Q: What does ωB97M-V//ωB97X-D3(BJ) give for gaseous CoH(CO) (name: carbonylhydridocobalt) (remark: a ground state's spin is unsure)?
A: The energy of the relaxed cation relative to the cation at the neutral geometry is -0.55 eV.